Simulation summary

Within PW91, the (010) surface plane of CuZnS2 (Pmc2_1) (thickness t = 19.5 Å) is found to have a work function φ of 5.72 eV.

Within r²SCAN, a neutral Cd-on-Ga antisite defect (Cd_Ga) in Cd2InGa3O8 (R-3m) (calculated in a cell of 28 atoms) (remark: doubtful) is found to have a net μ_spin per cell of 0.125 μB and a largest single-site spin moment (m_max) of 0.024 μB.

The (110) surface of MgO (Fm-3m) (17.9 Å film) was studied in PBE0@PBE, where its E_vac − E_CBM equals 1.90 eV. When MgO (Fm-3m) is measured, the electron affinity is 0.85 eV.

A thin film exposing the (111) face of Cr (thickness of about 11 Å, with substitution of the outermost Cr by Mn) was studied in r²SCAN, where its computed Eg equals 0.00 eV.